Calculated properties

Q: What does r2SCAN give for monoclinic YAgSnTe3 in #11?
A: The mean atomic volume is 30.7 Å³ per atom.